Compound  Theory  Remark  Unrelaxed interfacial cleavage energy [J/m2]  Equilibrium interlayer distance d_eq [Å]  Contact work function [eV]  Vacuum level shift on adding the 2D layer [eV]
monolayer Bi2Se3 on Ti(0001)  r²SCAN+rVV10  the sheet didn't stay whole  5.364  1.84  4.464  0.455